Simulation summary

Within r2SCAN, Ga impurity in cubic hafnium nitride (Fm-3m) (rich limits set by the pure elements or spontaneous vacancies, ignoring other compounds) (remark: this method missed its lab check) is found to have an equilibrium activation energy Q for diffusion via Hf vacancies in the Hf-rich limit, measured from its lowest-energy site of 4.46 eV, an equilibrium activation energy Q for diffusion via N vacancies in the Hf-rich limit, measured from its lowest-energy site of 3.22 eV, an equilibrium activation energy Q for diffusion via Hf vacancies in the N-rich limit, measured from its lowest-energy site of 3.15 eV and an equilibrium activation energy Q for diffusion via N vacancies in the N-rich limit, measured from its lowest-energy site of 5.45 eV.
Within optB86b-vdW on r²SCAN geometries, Ru impurity in cubic hafnium carbide (Fm-3m) (rich limits set by the pure elements or spontaneous vacancies, ignoring other compounds) (remark: the same calculation in r2SCAN missed its lab check; this route is in doubt) is found to have an equilibrium activation energy Q for diffusion via Hf vacancies in the Hf-rich limit, measured from its lowest-energy site of 11.57 eV and an equilibrium activation energy Q for diffusion via Hf vacancies in the C-rich limit, measured from its lowest-energy site of 10.15 eV.